Calculated properties

Within a learned potential, which relaxed it where DFT didn't, BaInAlTe₄ (I-4, No. 82) is found to have a MLIP equilibrium volume V0 of 35.85 Å3/atom, an energy of formation from structural optimisation using only a machine-learning force field of -0.960 eV atom⁻¹ and a MLIP E_hull (MLIP-relaxed structure) of 58 meV per atom. Within a learned potential, which relaxed it where DFT didn't, PtGaTe3 (R-3) is found to have a MLIP equilibrium volume V0 of 26.37 Å3/atom, an energy of formation from structural optimisation using only a machine-learning force field of -0.315 eV atom⁻¹ and a MLIP E_hull (MLIP-relaxed structure) of 121 meV per atom. Ru₃Sn₂S₂ (R-3m, No. 166) was studied in the learned potential PET-MAD, at its own relaxed structure and not DFT's, where its MLIP equilibrium volume V0 equals 17.78 Å3/atom, its energy of formation from structural optimisation using only a machine-learning force field equals -0.346 eV atom⁻¹ and its MLIP E_hull (MLIP-relaxed structure) equals 21 meV per atom. U₂Hf₅N₅ (I4/mmm, No. 139) was studied in the learned potential PET-OMATPES, at its own relaxed structure and not DFT's, where its MLIP equilibrium volume V0 equals 13.11 Å3/atom, its energy of formation from structural optimisation using only a machine-learning force field equals -1.520 eV atom⁻¹ and its MLIP E_hull (MLIP-relaxed structure) equals 117 meV per atom. Rh₄Pd₂Hg₇Pb₅ (Cm, No. 8) was studied in the learned potential PET-MAD, at its own relaxed structure and not DFT's, where its MLIP equilibrium volume V0 equals 21.69 Å3/atom, its energy of formation from structural optimisation using only a machine-learning force field equals -0.110 eV atom⁻¹ and its MLIP E_hull (MLIP-relaxed structure) equals 35 meV per atom. Within the learned potential PET-MAD, at its own relaxed structure and not DFT's, Cu₃SbS₃ (R3c, No. 161) is found to have a MLIP equilibrium volume V0 of 18.99 Å3/atom, an energy of formation from structural optimisation using only a machine-learning force field of -0.252 eV atom⁻¹ and a MLIP E_hull (MLIP-relaxed structure) of 46 meV per atom. Within the learned potential PET-MAD, at its own relaxed structure and not DFT's, CsHf3Sb5 (P6/mmm) is found to have a MLIP equilibrium volume V0 of 33.30 Å3/atom, an energy of formation from structural optimisation using only a machine-learning force field of -0.378 eV atom⁻¹ and a MLIP E_hull (MLIP-relaxed structure) of 192 meV per atom. Within a learned potential, which relaxed it where DFT didn't, Lu₂Co₂AlSi₃ (Cm, No. 8) is found to have a MLIP equilibrium volume V0 of 15.22 Å3/atom, an energy of formation from structural optimisation using only a machine-learning force field of -0.694 eV atom⁻¹ and a MLIP E_hull (MLIP-relaxed structure) of 53 meV per atom. Within a learned potential, which relaxed it where DFT didn't, Ta₃OsAs (P2₁3, No. 198) is found to have a MLIP equilibrium volume V0 of 16.22 Å3/atom, an energy of formation from structural optimisation using only a machine-learning force field of -0.219 eV atom⁻¹ and a MLIP E_hull (MLIP-relaxed structure) of 262 meV per atom. CaAl2O4 (P21/m) was studied in the learned potential PET-MAD, at its own relaxed structure and not DFT's, where its MLIP equilibrium volume V0 equals 10.78 Å3/atom, its energy of formation from structural optimisation using only a machine-learning force field equals -3.310 eV atom⁻¹ and its MLIP E_hull (MLIP-relaxed structure) equals 12 meV per atom. Within a learned potential, which relaxed it where DFT didn't, Lu₉Ir₂Pb₈ (P422, No. 89) is found to have a MLIP equilibrium volume V0 of 26.63 Å3/atom, an energy of formation from structural optimisation using only a machine-learning force field of -0.507 eV atom⁻¹ and a MLIP E_hull (MLIP-relaxed structure) of 92 meV per atom. Within a learned potential, which relaxed it where DFT didn't, PdCuSn (P6₃/mmc, No. 194) is found to have a MLIP equilibrium volume V0 of 15.91 Å3/atom, an energy of formation from structural optimisation using only a machine-learning force field of -0.315 eV atom⁻¹ and a MLIP E_hull (MLIP-relaxed structure) of 86 meV per atom. Within a learned potential, which relaxed it where DFT didn't, Si₂CNF (Cmc2₁, No. 36) is found to have a MLIP equilibrium volume V0 of 11.09 Å3/atom, an energy of formation from structural optimisation using only a machine-learning force field of -1.356 eV atom⁻¹ and a MLIP E_hull (MLIP-relaxed structure) of 84 meV per atom. Within a learned potential, which relaxed it where DFT didn't, Gd₆PdZn₂ (Immm, No. 71) is found to have a MLIP equilibrium volume V0 of 26.14 Å3/atom, an energy of formation from structural optimisation using only a machine-learning force field of -0.301 eV atom⁻¹ and a MLIP E_hull (MLIP-relaxed structure) of 49 meV per atom. Lu₂Te₃ (R-3m, No. 166) was studied in a learned potential, which relaxed it where DFT didn't, where its MLIP equilibrium volume V0 equals 32.39 Å3/atom, its energy of formation from structural optimisation using only a machine-learning force field equals -1.502 eV atom⁻¹ and its MLIP E_hull (MLIP-relaxed structure) equals 81 meV per atom. Within a learned potential, which relaxed it where DFT didn't, LiNbO₃ (Cmcm, No. 63) is found to have a MLIP equilibrium volume V0 of 11.40 Å3/atom, an energy of formation from structural optimisation using only a machine-learning force field of -2.749 eV atom⁻¹ and a MLIP E_hull (MLIP-relaxed structure) of 50 meV per atom.